Computed values

PBEsol gives atomic site-swapping disorder in ruthenium aluminide (RuAl) (Pm-3m) (long-range order parameter S = 0.00 (S = 1 fully ordered, S = 0 fully random), ferromagnetic starting moments) (remark: a cell changed shape, which a film might not allow; it may no longer have this structure; relaxed without spin) a typical Al–Al nearest-neighbor distance of 2.63 Å, a typical shortest Al–Ru distance for each Al atom of 2.53 Å and a typical Ru–Ru nearest-neighbor distance of 2.64 Å.
HSE06 ΔSCF on r2SCAN geometries gives a Zn atom (neighbours O at 1.97, 2.01, 2.02 and 2.02 Å; nearest metal Zn at 2.93 Å; 2.94 Å from the defect) at interstitial H (charge +1; as a hydroxyl; nearest metals Zn at 2.3 Å, Zn at 2.4 Å, Zn at 2.5 Å, Zn at 2.5 Å and Zn at 2.8 Å) in a-In-Zn-O (cation ratio In:Zn = 1:5) (remark: not checked against measurements; a learned potential made the glass; without the cell's charged background, about 0.2 eV higher per unit of positive charge) a ΔBE(Zn 2p) relative to the Zn mean in the defect-free film of 0.11 eV.
LDA predicts that wurtzite GaN with Mg on 8.33% of the cation sites and Hf on 8.33% of the cation sites ((0001) film at +2% biaxial strain, one quasi-random Ga40Mg4Hf4N48 cell, lowest unconstrained path found for polarization reversal in 48 formula units) (remark: not checked against measurements) has an energy barrier for polarization reversal of 93.3 meV per formula unit.
PBEsol gives the band of the Hf-O stretch of O bonded to Hf and Si (mixed with the bend of SiH bonded to Hf and two O; the lower in wavenumber of 2 such; one mode per cell) at the reacting site after the step O-H* + SiH3(NSi2H6) → O-SiH3* + disilazane on hydroxylated monoclinic HfO2(-111), with 2.3 terminal OH and 2.3 bridging OH per nm² (1.3 nm² cell) (remark: not checked against measurements; the product may have lower forms; less sure, as it couples to atoms that were held) an IR intensity per cell with the field normal to the surface of 0.7 km/mol.
PBEsol on HSE06 geometries predicts that a H interstitial defect adjacent to an O substitutional on As (H_i–O_As) in zinc-blende gallium arsenide (charge +1, spin 1/2, about Cs symmetry, nucleus: H with 1 O at 0.99 Å, part of the defect, 2.26 Å from the atom with the most spin) (remark: this charge is never the stable one) has a ¹H isotropic hyperfine coupling constant of -1.14 MHz, an axial component b of the ¹H hyperfine tensor (with A∥ = a + 2b) of 16.0 MHz and a ∫(ρ↑ − ρ↓) dV over the atom's Voronoi cell of 0.202 electrons.
r2SCAN ΔSCF on r2SCAN+rVV10 geometries gives an N atom (in C8H24N4Ta; bonded to 2 C and Ta; N-C 1.45 Å, N-Ta 1.97 Å; one of 3 alike) of the adsorbed product of the step Ge-H* + Ta(NMe2)5 → Ge-Ta(NMe2)4* + HNMe2 on Ge(100)-(2×1) with the dangling bond of every dimer atom saturated by one H (surface coverage 0.78 nm⁻²) (remark: not checked against measurements; the product may have lower forms) a nitrogen 1s core-level binding-energy shift relative to N bonded to 2 C and Ta in gaseous Ta[N(CH3)2]5, mean of 5 atoms of this kind of 0.42 eV, an initial-state component of the N 1s core-level shift (CLS) with respect to N bonded to 2 C and Ta in the free Ta(NMe2)5 molecule, averaged over the 5 such atoms of 1.81 eV and a final-state component of the N 1s XPS shift relative to N with 2 C and Ta neighbors in gaseous pentakis(dimethylamido)tantalum, a mean over 5 such atoms of -1.39 eV.
HSE06 on r2SCAN geometries gives Zn2SnO4 (P4122) with F on 6.25% of the O sites (3.1×10²¹ cm⁻³) (periodic array of neutral dopants, site beside 3 Zn and 1 Sn, at the undoped r2SCAN lattice, site symmetry 1, no spin-orbit coupling) (remark: this method missed its lab check; another form is close in energy, and other methods may prefer it) a theoretical Δ(EC − EV) of the pristine host with the same density n of jellium-compensated electrons of -0.291 eV, an absorption-edge blueshift for the pristine host with as many added electrons and a uniform compensating background of 1.766 eV, a m*e,opt of the undoped host at matched carrier density with jellium compensation of 0.539 mₑ and an unscreened free-carrier plasma energy of the undoped crystal with as many electrons and a uniform neutralising background of 2.81 eV.
rev-vdW-DF2 predicts that Al(CH3) on Al(CH3)-covered Al/Ni-terminated NiAl(110) (5.3 Al(CH3) per nm² precoverage) (supercell area of 0.94 nm²) has a shortest interfacial Al–Ni bond, adsorbate Al to surface Ni of 2.34 Å, a shortest Al-Al bond length at the adsorbate/surface interface of 2.79 Å, an Al–C bond length in the adsorbate of 1.97 Å and a C–H bond length in the adsorbate of 1.10 Å.
r2SCAN on HSE06 geometries gives a Cr substitutional on Al (Cr_Al) in α-alumina (charge -2, spin 5/2, about C3 symmetry, nucleus: Al with 6 O at 1.78 to 2.00 Å, 3.85 Å from the atom with the most spin, mean of 3 alike) (remark: the isotropic part lacks core polarization) an isotropic hyperfine parameter a for ²⁷Al of 1.65 MHz and a b(²⁷Al) = (A∥ − A_iso)/2 of 0.33 MHz.
r2SCAN predicts that an Ag substitutional on B (Ag_B) in cubic boron nitride (remark: this charge state isn't settled) has a Bader charge of the Ag atom in charge state +2 of 0.97 e, a Bader charge of the Ag atom in charge state +1 of 0.91 e and a Bader charge of the Ag atom in charge state 0 of 0.82 e.
PBEsol ΔSCF on r2SCAN+rVV10 geometries predicts that a Cl atom (in AlCl2; bonded to Al; accepting an H bond from O) of the adsorbed product of the step O-H* + AlCl3 → O-AlCl2* + HCl on hydroxylated bixbyite In2O3(111), with 3.4 bridging OH per nm² (coverage 0.56 per nm²) (remark: not checked against measurements; the product may have lower forms) has a ΔBE(Cl 2p3/2) vs. Cl bonded to Al in AlCl3(g) of -2.78 eV.
ωB97X-D3(BJ) predicts that an intermediate formed when WHBr4 undergoes gas-phase ligand exchange with BH3 to yield WH2Br3 and BH2Br (doublet, old and new bonds simultaneously present) has a S_rel (298 K, 1 bar, separated reactants as zero) of -163.3 J/(mol K), a W–B bond length (additional bond between the reactants) of 2.24 Å, a W-B MBO (additional reactant–reactant bond) of 0.36, a W–H bond length (additional bond between the reactants) of 1.95 Å, a W-H MBO (additional reactant–reactant bond) of 0.28 and a Hirshfeld group charge Q of the atoms originating from the first reactant of 0.00 e.
rev-vdW-DF2 gives the reaction Sc(acac)3* → Sc(acac)2* + acac* on Al/Sc-terminated Al3Sc(111) precovered with 2.5 CH3CH(CH2)CH3 per nm² (2.03 nm² cell, acac: acetylacetonate) (remark: this method missed its lab check on clean surfaces' barriers; the layer rearranges into a higher form than its reference, and a lower one may exist; no saddle, and the path may rise further) a barrier along the proposed path, relative to the adsorbed reactant of 1.94 eV and an E_max of the proposed path vs. gas-phase reactant of -0.41 eV.
rev-vdW-DF2//r2SCAN+rVV10 gives the removal of one surface atom as MoBr4(g) on initially bare Mo(211), after adsorbing 16.5 Br per nm² (0.97 nm² cell) (remark: not checked against measurements; a rebuilt layer, which a real surface needn't reach; an upper bound; r2SCAN+rVV10's magnetism here may be an artefact) an E_removal (easiest site found, any ligands from the surface) of 1.84 eV.
PW6B95-D3(BJ)//ωB97X-D3(BJ) gives an intermediate along the protonolysis pathway IrF6(g) + PH3(g) → Ir(PH2)F5(g) + HF(g) (quartet, whose only reacting bonds are the old Ir-F and the new H-F) (remark: not checked against measurements; strong spin-orbit coupling is left out) a ΔH(298 K) relative to separated reactants of -28.9 kJ/mol.
ωB97X-D3(BJ) gives the homogeneous gas reaction in which HfH2I2 and BH3 swap ligands to yield HfH3I and BH2I a ΔSr(T = 298 K, P = 1 bar) of 13.5 J/(mol K) and a ZPE correction to ΔH_rxn of -3.1 kJ/mol.
harmonic transition-state theory on RPBE//rev-vdW-DF2 gives the reaction Mo((CH3)3CN)2(N(CH3)2)2* + H* → Mo((CH3)3CN)2(N(CH3)2)* + HN(CH3)2* on Si-terminated Mo3Si(110) (remark: a lower path, on which other bonds change too, may exist) a base-10 logarithm of the per-site forward rate constant in s⁻¹ at 200 °C and unit coverages of 6.3, a base-10 logarithm of the per-site forward rate constant in s⁻¹ at 300 °C and unit coverages of 7.8 and a base-10 logarithm of the per-site forward rate constant in s⁻¹ at 400 °C and unit coverages of 8.8.
r2SCAN gives the recoil ejection of F from the surface of AlN(0001) with three F for every four top Al atoms (T = 0 K, cell area A = 1.00 nm², outward recoil ⊥ surface, F bound to 2 substrate Al atoms, height −0.49 Å relative to the topmost atom) a mean F–Al anchoring bond length, pre-kick of 1.99 Å, a net atomic charge from Bader analysis of the F atom about to be kicked of -0.90 e and an average QTAIM charge of the Al atoms directly bonded to it before the impulse of 2.44 e.
PBEsol predicts that Sc,W-codoped polar orthorhombic Hf0.5Zr0.5O2 (Pca2₁) with 6.25% Sc and 3.12% W on the cation sites (no applied stress, Zr15Hf14Sc2WO64 quasirandom supercell (one configuration), homogeneous reversal via polar-spacer layer interchange) (remark: the same calculation in r2SCAN+rVV10 missed its lab check; another path to the same state is lower; real films switch at far lower fields) has an intrinsic coercive field from the maximum slope of the switching path, forward of 13.6 MV/cm and an intrinsic switching field from the maximum slope of the energy path, backward of 14.4 MV/cm.
ωB97X-D3(BJ) gives the transition state of the gas-phase ligand exchange SiH2F2 + SiH4 → SiH3F + SiH3F (on the singlet potential energy surface) a breaking silicon–fluorine bond distance of 1.86 Å, a Mayer bond order of the breaking Si–F bond of 0.55, a breaking silicon–hydrogen bond distance of 1.64 Å, a Mayer bond order of the breaking Si–H bond of 0.49, a forming Si–H bond length of 1.63 Å and a BO_Mayer(Si–H) of the forming bond of 0.47.
RPBE on r2SCAN geometries gives vacancy-assisted Os migration in titanium nitride (TiN) (Fm-3m) (on the Ti sublattice, in a pair with one Ti vacancy) (remark: the same calculation in r2SCAN missed its lab check) a diffusion activation energy at constant vacancy concentration of 2.94 eV.
r2SCAN+rVV10 predicts that the clean rutile SnO2(110) surface after O → 2 Br exchange at 1.6 O sites per nm² (1.29 nm² supercell) (remark: sensitive to the slab's thickness) has a number of cleaved back bonds in the supercell of 0.
r2SCAN+rVV10 predicts that a bilayer of GaSe-type GaInSe2 (Se-In-Ga-Se from the bottom) on GaSe-type GaInSe2 (Se-Ga-In-Se from the bottom) with its upper layer shifted 5/12 of the cell's long diagonal from AbbA AccA stacking (sites lettered from the bottom, anions in capitals, AbbA BaaB is at 1/3) (remark: not checked against measurements) has an E_rel vs. AbbA BaaB stacking of 8.39 meV per unit cell and an interlayer spacing d (between the facing atomic planes) of 3.267 Å.
RPBE//rev-vdW-DF2 gives the reaction RhCl(CO)* → RhCl* + CO* on Rh(211) precovered with 15.0 O per nm² (1.07 nm² cell) (remark: the search may have missed a lower arrangement of the layer; it binds differently on the clean surface) a change in apparent activation energy relative to the clean surface, both measured from the gas phase of 3.55 eV.
r2SCAN predicts that Cu-for-Co substitution at the Σ9 (221)[1-10] STGB of fluorite-structured CoSi2 (2.36 solutes per nm² of boundary) has a shortest Cu–Si interatomic distance of 2.25 Å, a shortest Cu–Co interatomic distance of 2.80 Å, a net atomic charge of the Cu solute from Bader analysis of -0.82 e and a grain boundary expansion relative to the clean boundary, measured along the boundary normal of 0.05 Å.
LAK on r2SCAN geometries gives an O atom (bonded to 3 Ga; 3.05 Å from the defect) at interstitial H (charge -1; as a hydroxyl; nearest metals Ga at 2.4 Å, Ga at 2.5 Å, Ga at 2.6 Å, Ga at 2.8 Å and Zn at 3.0 Å) in a-Ga-Zn-O (cation ratio Ga:Zn = 2:1) (remark: such values missed their lab check; a learned potential made the glass; metals trap two of the electrons; includes a lasting rearrangement of the glass) a ¹⁷O quadrupole coupling C_Q (eQV_zz/h) of 5.64 MHz.
harmonic transition-state theory on optB88-vdW//rev-vdW-DF2 predicts that the reaction CHNCH* → CHNC* + H* on Pt(111) (remark: the same calculation in rev-vdW-DF2 missed its lab check on barriers) has a log₁₀ of the forward rate constant kf (s⁻¹) at 200 °C of 4.0, a log₁₀ of the forward rate constant kf (s⁻¹) at 300 °C of 5.6, a log₁₀ of the forward rate constant kf (s⁻¹) at 400 °C of 6.8 and a common logarithm of the rate constant of the back reaction in s⁻¹ per site, at 300 °C and unit coverages of 6.9.
PBE0-D3(BJ)/SMD//B3LYP-D4 gives Ge–O bond cleavage in Ge(OH)3-OGe(OH)3 (a cluster model of GeO2) by HF2⁻ in aqueous solution (no further explicit solvent waters, etchant at 1 M, associative pathway) (remark: this method missed its lab check; with so few waters the separated reactants lie too high, so the etchant seems too reactive) a complexation free energy at 25 °C (reactant complex minus separated reactants) of -18.9 kJ/mol, a Gibbs energy of activation Δ‡G for TS1 measured from the isolated reactants (formation of the Ge-F bond, 25 °C) of 2.5 kJ/mol, a relative Gibbs energy of the intermediate adduct (25 °C, separated reactants taken as zero) of -9.8 kJ/mol and a G_rel of the product complex (25 °C, reference: infinitely separated reactants) of -33.1 kJ/mol.
r2SCAN with HSE06 band edges + a polaron self-interaction correction gives Ca on Al's site in Al7BN8 (Cm) (an ordered alloy, on the 4b site with 4 N neighbours at a mean 1.90 Å) (remark: a lower state may be missing; such peaks were too low in GaN; this method missed its lab check on levels) a PL peak position for radiative electron capture by the 0 charge state of 2.81 eV.
r2SCAN+rVV10 on r2SCAN geometries gives an isolated Rh atom dissolved in a-SiOₓ of composition x = 1.75 (charge q = +2, EF − E_VBM = Eg/2, mean of the per-cell minimum-energy sites) (remark: not checked against measurements; the glass is a bond-switching model) a solution energy with bulk rhodium as the reference state of 5.84 eV and a solution energy relative to a free Rh atom of 0.05 eV.
r2SCAN gives Gd- and F-doped o-Hf0.5Zr0.5O2 (Pca2₁), Gd on 12.5% of cation sites and F on 6.25% of anion sites (unstressed, one Hf14Zr14Gd4O60F4 special quasi-random structure, single-domain, long axis labelled 1, positive 3 along the polarization relative to the fluorite parent phase) (remark: not checked against measurements) a d33 of -1.9 pm/V, a d31 of -2.9 pm/V, a d32 of -2.0 pm/V, a d15 of -2.8 pm/V, a d24 of 7.7 pm/V and an effective d33,f of a film clamped by its substrate, along c of -3.52 pm/V.
CCSD(T) with measured sublimation enthalpies predicts that the reaction 2 WOF4(g) + 3/4 Si2H6(g) → W(s) + WO2F2(g) + 3/2 SiF4(g) + 9/4 H2(g) has a heat of reaction at 298 K (ΔH) of -5.81 eV.